| formula | system | method | A_iso(¹³C) [MHz] | anisotropic ¹³C HFC A_aniso (A∥ = A_iso + 2A_aniso) [MHz] | local spin population from Voronoi analysis [electrons] |
|---|---|---|---|---|---|
| 4H-carborundum | boron–boron defect pair (BC–BSi), 4H polytype, charge -1, spin 1/2, on the hexagonal site of Si and the quasi-cubic site of C, about Cs symmetry, nucleus: C with 1 B at 1.70 Å and 3 Si at 1.90 to 1.91 Å, 2.92 Å from the atom with the most spin, mean of 2 alike | DD-PBE0 on HSE06 geometries | 12.5 | 5.57 | 0.051 |